scandium aluminum gallium nitride Sc2AlGaN4 in No. 12 / PET-OMat-S (machine-learned potential) / lowest Γ-point phonon frequency excluding acoustic modes (imaginary reported as negative) 134.5 cm⁻¹
Hg3ZnS3Se in No. 156, lattice fixed to that of Cd3ZnS3Se / DFT-r2SCAN / lowest Γ-point phonon frequency excluding acoustic modes (imaginary reported as negative) 10.86 cm⁻¹
hexagonal WSi2 in No. 180, ε_biax = -1% in the (10-10) plane / DFT-PBEsol / lowest Γ-point phonon frequency excluding acoustic modes (imaginary reported as negative) 157.1 cm⁻¹
In2Te2BrI in No. 8 / DFT (LDA) / lowest Γ-point phonon frequency excluding acoustic modes (imaginary reported as negative) 19.82 cm⁻¹
SrGaB2O6 in No. 148, ε_biax = -0.5% in the (0001) plane / PET-OMat-S (machine-learned potential) / lowest Γ-point phonon frequency excluding acoustic modes (imaginary reported as negative) 122.7 cm⁻¹
In3Al2As5 in R3m, +4.5% uniaxial strain along [0001], other dimensions held / DFT-PBEsol / lowest Γ-point phonon frequency excluding acoustic modes (imaginary reported as negative) 34.35 cm⁻¹
Al2B in P-3m1, on the lattice of Al2C / r²SCAN+D3(BJ) / lowest Γ-point phonon frequency excluding acoustic modes (imaginary reported as negative) 289.2 cm⁻¹
chalcopyrite CdGeAs2 in No. 122, ε_[110] = -3%, uniaxial / GAM / lowest Γ-point phonon frequency excluding acoustic modes (imaginary reported as negative) 46.72 cm⁻¹
MgCd4SeTe4 in No. 44 / DFT-r2SCAN / lowest Γ-point phonon frequency excluding acoustic modes (imaginary reported as negative) 29.72 cm⁻¹ / lattice thermal conductivity at 300 K, averaged over x, y and z 3.868 W/(m·K) / lattice thermal conductivity (κxx + κyy + κzz)/3 at 300 K with one isotope per element 3.922 W/(m·K)
cubic perovskite BaSiO3 / optPBE-vdW / lowest Γ-point phonon frequency excluding acoustic modes (imaginary reported as negative) -152.3 cm⁻¹
AlB2-type YSi2, applied [0001]–[1-100] shear of +1.2% / DFT-r2SCAN / lowest Γ-point phonon frequency excluding acoustic modes (imaginary reported as negative) 134.4 cm⁻¹
barium strontium platinum chloride BaSrPtCl in No. 11 / DFT-PBEsol / lowest Γ-point phonon frequency excluding acoustic modes (imaginary reported as negative) 49.99 cm⁻¹
Ge5S3Se2 in C2/m / PET-OMAD-S (machine-learned potential) / lowest Γ-point phonon frequency excluding acoustic modes (imaginary reported as negative) -88.01 cm⁻¹
rubidium lithium bromide RbLiBr2 in No. 71, under 4.5 GPa / r²SCAN+D3(BJ)-ATM / lowest Γ-point phonon frequency excluding acoustic modes (imaginary reported as negative) 54.27 cm⁻¹ / average ε∞ 2.881 / directionally averaged long-wavelength refractive index 1.697
Ba2Sc2O5 in C2/m, on the lattice of Ba2In2O5 / DFT-PBEsol / lowest Γ-point phonon frequency excluding acoustic modes (imaginary reported as negative) 80.66 cm⁻¹ / average ε∞ 4.168 / directionally averaged long-wavelength refractive index 2.041
ZnSiAs2 in No. 160, +2% biaxial strain parallel to (11-20), zero out-of-plane strain / DFT-PBEsol / lowest Γ-point phonon frequency excluding acoustic modes (imaginary reported as negative) 64.20 cm⁻¹